DFT results

MoBr3 (space group P63/mcm) (temperature: 300) was studied in HSE06+D3 (remark: without scattering by spins), where its lattice thermal conductivity in its best direction at 300 K by the Boltzmann equation in HSE06 equals 5.81 W/(m K), its mean lattice thermal conductivity with one isotope of each element at 300 K by the Boltzmann equation in HSE06 equals 2.46 W/(m K), its lattice thermal conductivity along a at 300 K by the Boltzmann equation in HSE06 equals 0.65 W/(m K), its lattice thermal conductivity along b at 300 K by the Boltzmann equation in HSE06 equals 0.65 W/(m K) and its lattice thermal conductivity along c at 300 K by the Boltzmann equation in HSE06 equals 5.81 W/(m K).

Within r2SCAN+rVV10, the (310) surface of K3SbS4 (space group I-43m) (remark: perhaps lowered by a distortion) is found to have a surface energy of 0.48 J/m².

Within r2SCAN+U, Ag2CuMnO4 (space group P2/m) is found to have a density of 6.90 g/cm³ and an energy above competing phases of -37 meV/atom.

chalcopyrite MgSnSb2 was studied in HSE, where its complexity factor of the electrons in HSE06 equals 0.9, its electron mass in HSE06, in the lightest direction equals 0.09 mₑ, its electron mass in HSE06, in the heaviest direction equals 0.09 mₑ, its least vertical distance from the electrons' band to the next, near its edge, in HSE06 equals 0.11 eV, its assured complexity factor of the electrons in HSE06 equals 0.9 and its assured density-of-states mass of the electrons in HSE06 equals 0.08 mₑ.

Li3NiFe4O8 (space group C2/m) was studied in r2SCAN+U, where its density equals 4.87 g/cm³ and its energy above competing phases equals 38 meV/atom.

ZrVF6 (space group Fm-3m) was studied in Meep, on r2SCAN with the gap of HSE06, where its wire-grid extinction ratio at 365 nm equals 9.2 dB and its wire-grid transmittance at 365 nm equals 71 %.

Within r2SCAN+rVV10, Y2HfO5 (space group Cmcm) is found to have a magnetic moment of 0.00 μB per atom.

TlHfSe2 (space group R-3m) was studied in r2SCAN+rVV10, where its formation energy equals -1.12 eV per atom.

Ni5O8 (space group R-3m) (temperature: 300) was studied in Boltzmann equation in r2SCAN+U, where its mean width of the phonons, as a share of their frequency, at 300 K by the Boltzmann equation in r2SCAN+U equals 0.66 % and its share of the lattice thermal conductivity that is tunnelling between modes at 300 K by the Boltzmann equation in r2SCAN+U equals 1.08 %.

Na2BaSi2O6 (space group P21) was studied in HSE, where its computed least direct gap equals 6.07 eV and its computed band gap with spin-orbit coupling equals 6.07 eV.

Within r²SCAN, YTa3O9(101) (space group P21/m) is found to have an ionization energy of 6.18 eV.

Hg7In (space group Fm-3m) was studied in r2SCAN, from the optical spectrum, where its plasma energy of the free electrons equals 5.07 eV.

Within r²SCAN, Pd5BiSe2 (space group I4/mmm) is found to have a bulk modulus of 31 GPa.

Cu2Ga2Te3S (space group C2) was studied in r²SCAN, where its density equals 5.68 g/cm³, its energy above competing phases equals 30 meV/atom and its cohesive energy equals 3.31 eV/atom.

Within r²SCAN, Mg3V2O8 (space group R-3m) is found to have a formation energy of -2.82 eV per atom.

Within r2SCAN+rVV10, Dy3Rh2In3 (space group Cmcm) is found to have a volume of 22.6 Å³ per atom.

Within r²SCAN, Mn5PdS8 (space group F-43m) is found to have a volume of 18.2 Å³ per atom.

Within linear response in r2SCAN, La4Mg (space group I4/m) (spin-orbit: if heavy) is found to have an electron-phonon coupling λ of 1.87.

CaLu2O4 (space group Pnma) was studied in r2SCAN0, where its formation energy equals -3.67 eV per atom.

Within r2SCAN with the gap of HSE06, with independent particles, MgHg2Cd2Te5 (space group I-4m2) is found to have a film's extinction coefficient k at 193 nm of 1.99 and a film's refractive index n at 193 nm of 2.00.

ScV2O6 (space group Cm) was studied in Boltzmann equation in the hybrid HSE06, where its share of the lattice thermal conductivity that is tunnelling between modes at 300 K by the Boltzmann equation in HSE06 equals 17.29 % and its mean width of the phonons, as a share of their frequency, at 300 K by the Boltzmann equation in HSE06 equals 4.40 %.

CuV2Te4 (space group Pm) was studied in r²SCAN, where its bulk modulus equals 51 GPa.

CsTlTe5 (space group Cmcm) was studied in r2SCAN's bands fitted to HSE06's (with spin-orbit coupling), where its band gap of the bands used, in HSE06 with spin-orbit coupling equals 0.56 eV.

Within r²SCAN, Ra2Ge (space group Fm-3m) is found to have a free path beyond which half of the heat is carried at 300 K by the Boltzmann equation in r2SCAN of 35.2 nm and a share of the heat-carrying phonons' scattering that is by four-phonon collisions at 300 K by the Boltzmann equation in r2SCAN of 11.1 %.